Computed values

## SnC in P63mc, No. 186, -3% uniaxial strain along [1-100]
PBEsol results
electron effective mass: 0.10 m_0

## VNbO4 in Pc, No. 7
HSEsol results
largest local magnetic moment (spin contribution): 1.802 μ_B